DFT results

Within r2SCAN with HSE06 band edges, a tin-site vacancy in ordered Sn0.5Ge0.5O2 (I41md, tetragonal) is found to have a transition level above valence band (+2/+1) of 1.07 eV and a transition level below conduction band (+2/+1) of 1.99 eV.

A substitutional yttrium impurity at the tin site complexed with a substitutional yttrium impurity at the tin site in alpha-tin(II) oxide was studied in hybrid DFT (HSE06), where its binding energy (positive if they attract) (Fermi level at the conduction band's bottom) equals 0.78 eV and its binding energy (positive if they attract) (between neutral defects) equals 0.78 eV.

Within DFT (r2SCAN), Ti5AuZn4 (Pmmm, orthorhombic) is found to have a plasma frequency of 3.40 eV, a rms Fermi velocity of 3.74 ×10⁵ m/s, a resistivity times mean free path of 17.3 ×10⁻¹⁶ Ω m², a lowest plasma frequency of 2.96 eV, a highest plasma frequency of 3.99 eV and a resistivity times mean free path along best axis of 12.5 ×10⁻¹⁶ Ω m².

Cs6I5 (C2/m) was studied in r2SCAN+rVV10, where its hole mass (at 5° from the normal to the bc plane) equals 2.3 m_e, its hole mass (at 5° from c) equals 3.6 m_e and its hole mass (along b) equals 4.4 m_e.